1. PbO2 (I4/m, tetragonal), (100) surface, 11.2 Å thin film: SevenNet-l3i5+D3(BJ) (machine-learned potential) surface energy 0.63 J/m2
2. HgZn4Te5 (Imm2, orthorhombic): SG4 calculated smallest direct gap 0.593 eV
3. Hf2CoRh (P4/mmm): PET-OMat-S (machine-learned potential) volume 16.5 Å³/atom
4. SrInP (P3m1, trigonal), point defect Zn_In, 1 of 9 replaced: HSE06 (remark: doubtful: it includes the strain energy of another functional's geometry) substitution energy 0.72 eV
5. AuNbS3 (P21/m, monoclinic), sheet, 1 layer thick: r2SCAN+rVV10 calculated smallest direct gap 0.562 eV
6. full-Heusler MgPd2Sb, (110) surface, 11.4 Å thin film: r2SCAN density of states within about 0.2 eV of the Fermi level 0.358 states/eV per atom
7. LaPd2F8 (C2/m, monoclinic), point defect Rh_Pd, 1 of 6 replaced: PBEsol (remark: doubtful: the cells may be in different spin or electronic states, so their differences needn't come from the stated change) density of states within about 0.4 eV of the Fermi level 0.231 states/eV per atom
8. Be2Cl3I (Cm, monoclinic), point defect Ga_Be, 1 of 12 replaced: r2SCAN+rVV10 calculated widest gap near the Fermi level 2.583 eV, calculated gap between filled and empty levels 0.944 eV
9. Al6PAs5 (P-4m2), neutral Al interstitial, 48-atom cell: LDA calculated widest gap near the Fermi level 0.520 eV, calculated gap between filled and empty levels 0.000 eV
10. HfRh3B (Pm-3m, cubic), point defect Vac_B^×, 35-atom supercell: PBEsol (remark: doubtful) net spin moment of the cell 0.147 μB, largest spin moment on one atom 0.009 μB
11. SnTiNb2S8 (Cm), sheet, 2 layers: HSE12 density of states within about 0.2 eV of the Fermi level 0.221 states/eV per atom
12. SrMgPd4Sn2 (R-3m, rhombohedral), (11-20) surface, 9.0 Å thin film: HSE06 calculated band gap 0.00 eV
13. MgSc3Ni2 (P4/mmm, tetragonal), point defect Ca_Mg, dopant: Ca, 25%: HISS density of states within about 0.4 eV of the Fermi level 0.516 states/eV per atom
14. WRh2Cu (I4/mmm, tetragonal), (100) surface, 9.6 Å thin film: MS1 (remark: doubtful: it includes the strain energy of another functional's geometry) surface energy 2.92 J/m2
15. MnFeB2 (Amm2, orthorhombic), (010) surface, 8.7 Å thin film: r2SCAN mean distance to the nearest neighbour 1.951 Å, distance between the film's outermost nuclei 7.377 Å, shortest distance between two atoms 1.716 Å
16. Pb3Cd3S5Se (P1): DD-r2SCANH calculated widest gap near the Fermi level 1.583 eV, calculated gap between filled and empty levels 1.583 eV
17. hexagonal ZrO (P-62m), Rh substituting for Zr (6-fold site), 1 in 18: SCAN+rVV10 density of states within about 0.4 eV of the Fermi level 0.212 states/eV per atom
18. Ta2NbVN4 (P-6m2), (11-20) surface, 5.8 Å film: PBEsol (remark: doubtful) surface energy 3.21 J/m2
19. beta1-Cu3Al, point defect Hf_Al, 1 of 8 replaced: PBEsol density of states within about 0.4 eV of the Fermi level 0.325 states/eV per atom
20. CaCuBi (P31m, trigonal), point defect Vac_Ca^×, 27-atom host supercell, chemical potentials taken from the elemental phases: PBEsol formation energy 2.15 eV
21. Co2Pt3Ni4 (C2/m, monoclinic): PET-OMat-S (machine-learned potential) bulk modulus 193 GPa
22. TaAu4 (I4/mmm, tetragonal), point defect Ti_Ta, 1 of 5 replaced: r2SCAN+D3(BJ) density of states within about 0.4 eV of the Fermi level 0.450 states/eV per atom
23. Cr2Te2BrI, sheet: PBEsol (remark: doubtful) work function 5.41 eV
24. RbSbS2 (P-1, triclinic): r2SCAN formation energy -0.88 eV/atom